Simulation summary

formula & symmetry & functional & result \\
\hline
chalcopyrite MgSnSb$_{2}$ & - & HSE06 & theoretical E$_{g}$ (direct) 1.02 eV; theoretical electronic band gap E$_{g}$ with SOC included 0.81 eV \\
cubic Ba$_{2}$BiFeO$_{6}$ & Fm-3m & r2SCAN+U & theoretical E$_{g}$ (direct) 0.44 eV \\